First-principles data

ordered WS₀.₅Se₁.₅ (P3m1, no. 156) was studied in PBE+D3(BJ), where its average volume per atom equals 19.5 Å3/atom.

Within DFT (LDA), Ag₂Cu₃AuSn₂ (Pm, no. 6) is found to have an average volume per atom of 15.5 Å3/atom.